crystal; symmetry; functional; depth of the other spin channel's band edge below the valence band maximum [eV]; onset of opposite-spin states above the bottom of the conduction band [eV]
Ba2GdO6Ta; Fm-3m; DFT (r2SCAN); 0.15; 0.23
Ba7F34Sc7; C2/m; DFT (r2SCAN); 7.28; 0.10